DFT results

crystal	space group	functional	result
Fe$_4$ZrMg	F$\bar{4}$3m	DFT-PBEsol	density of electronic states g(E) within roughly 0.2 eV on either side of the Fermi level 0.746 states/eV per atom; spin polarisation in the vicinity of the Fermi level 15.64 %; largest single-site spin moment (m$_{max}$) 1.577 μB
PdSr	R$\bar{3}$m	HISS+SOC	density of electronic states g(E) within roughly 0.2 eV on either side of the Fermi level 0.452 states/eV per atom
Al$_3$Pt$_5$	Cmmm	r2SCAN+SOC	density of electronic states g(E) within roughly 0.2 eV on either side of the Fermi level 0.308 states/eV per atom
PtIr$_3$	P4/mmm	r2SCAN+SOC	density of electronic states g(E) within roughly 0.2 eV on either side of the Fermi level 0.987 states/eV per atom; mean magnitude of the group velocity on the Fermi surface 4.782 10⁵ m/s